With HSE06-D3(BJ)//r²SCAN+rVV10, we obtain for the etch step (*Si)3Si(OH) + H2O(g) + H2O(g) → (*Si)2Si(OH)2 + *SiH + H2O(g) (H2O breaking the Si-Si back bond, with a second H2O as the proton's relay) on (111)-oriented Si with 100% of its top-layer atoms carrying one OH apiece (computational cell spanning 1.15 nm² in the surface plane) (remark: its k-points omit Γ, so the gap may be too wide) a calculated gap of the thin slab with its surface states (before the step) of 1.74 eV, a highest occupied level of the slab (before the step, relative to vacuum) of -4.91 eV, a lowest unoccupied level of the slab (before the step, relative to vacuum) of -3.17 eV, a calculated gap of the thin slab with its surface states (after the step, with any gaseous product gone) of 1.72 eV, a highest occupied level of the slab (after the step, with any gaseous product gone, relative to vacuum) of -5.15 eV and a lowest unoccupied level of the slab (after the step, with any gaseous product gone, relative to vacuum) of -3.43 eV. Calculations on a regular Si-Si bond with added 2 H near the interface of Si4O5N2 on Si(001) (0.1 Å into the amorphous Si4O5N2 from interface 2) with HISS (remark: one site in one model; one charge is only metastable; the passivant doesn't stay bonded at the defect; the defect moves or rebonds away from this site; the same calculation in HSE06 missed its lab check) yield a transition level above valence band of Si (+2/0) of -0.04 eV. Calculations on the reaction O-H* + O-SnBr3* → (O)2SnBr2* + HBr (later ligand exchange; following O-H* + SnBr4 → O-SnBr3* + HBr; the grafted Sn is bonded to one O of the surface) on non-crystalline SiO2 with 4.1 surface OH per nm² (cell cross-section 1.45 nm² parallel to the surface) with transition-state theory on rev-vdW-DF2//r²SCAN+rVV10 (remark: r2SCAN+rVV10 missed its lab check on barriers; one patch of a glass that a learned potential made) yield a log10 of the rate constant of crossing the barrier in s⁻¹ (100 °C) of -2.7, a log10 of the rate constant of crossing the barrier in s⁻¹ (200 °C) of 0.5, a log10 of the rate constant of crossing the barrier in s⁻¹ (300 °C) of 2.6 and a log10 of the rate constant of crossing the barrier in s⁻¹ (400 °C) of 4.0. Calculations on InP (F-43m) with Ca on 1.56% of the In sites (3.1×10²⁰ cm⁻³) (periodic array of neutral dopants, at the undoped r2SCAN+rVV10 lattice, no spin-orbit coupling) with r²SCAN (remark: not checked against measurements) yield a dopant scattering potential for holes (rms matrix element times cell volume, between states 0.46 Å⁻¹ apart and 0.16 eV from the band edge) of 30 eV Å³. With HSE06, we obtain for a substitutional As impurity at the O site in bixbyite In2O3 in #206 (total spin moment of 1 μB in the +2 charge state and 0 μB in the +1 charge state) (remark: it has rearranged away from the named sites; one charge is never the lowest (negative U); the host also self-traps holes; such energies were too low in their lab check) a vertical emission energy if radiative (hole capture at charge +1) of 0.75 eV and a vertical photoionization energy (hole release from charge +2) of 2.32 eV. With PBEsol, we obtain for an isolated [111] nanowire with a diameter of 0.47 nm, made of Co in #225 (periodic cell containing 10 atoms) (remark: partly reconstructed from the ideal cut; a lower magnetic state may have been missed) a largest atomic magnetic moment of 1.90 μB, a lowest atomic magnetic moment (negative if opposed to the largest) of 1.82 μB and a net sum of the atomic magnetic moments (per 10-atom cell) of 18.66 μB. Calculations on an N vacancy with added H near the interface of SiO2 on the polar faces of GaN (5.9 Å into the GaN from interface 2, the N face, (000-1), of GaN against SiO2) with HSE06 (remark: one site in one model; the passivant doesn't stay bonded at the defect; not checked against measurements) yield a passivation reaction energy (negative if exothermic) exchanging atoms with H2 molecules (Fermi level at mid-gap of GaN) of 0.15 eV. With PBEsol, we obtain for C diffusion along the Σ9 (111)/(-1-15)[1-10] asymmetric tilt grain boundary in fcc Cu (remark: the same calculation in r2SCAN missed its lab check; metastable, as the host can rebuild around the defect) a migration barrier of the interstitial C (along [1-10]) of 0.44 eV and a migration barrier of the interstitial C (along [11-2]) of 1.77 eV.